Simulation summary

r²SCAN run on Cd4Po2SSe [I-4, no. 82] finished: polycrystalline shear wave velocity = 1.468 km/s, Debye temperature from elastic constants = 154.6 K
SevenNet-l3i5 (machine-learned potential) run on SnNi2SeS2 [C2/m] finished: polycrystalline shear wave velocity = 1.821 km/s, Debye temperature from elastic constants = 226.2 K
MACE-MPA-0 (machine-learned potential) run on Co5CuNi5 [Cm, no. 8] finished: polycrystalline shear wave velocity = 3.413 km/s, Debye temperature from elastic constants = 508.8 K
GGA-PBEsol run on Rb2Na3Br5 [C2/m] finished: polycrystalline shear wave velocity = 1.599 km/s, Debye temperature from elastic constants = 167.3 K
GGA-PBEsol run on Al5Co2Ni2Ru [P4mm, no. 99] finished: polycrystalline shear wave velocity = 3.962 km/s, Debye temperature from elastic constants = 575.0 K
PET-OMat-S (machine-learned potential) run on Ta3V2Si [Cmmm] finished: polycrystalline shear wave velocity = 1.974 km/s, Debye temperature from elastic constants = 264.9 K
PET-MAD-S 1.6 (machine-learned potential) run on AgCuIn2S3Te [Cm, no. 8] finished: polycrystalline shear wave velocity = 1.812 km/s, Debye temperature from elastic constants = 208.4 K
MACE-MPA-0 (machine-learned potential) run on CaGe2O8Sr3 [Amm2, no. 38] finished: polycrystalline shear wave velocity = 3.548 km/s, Debye temperature from elastic constants = 498.3 K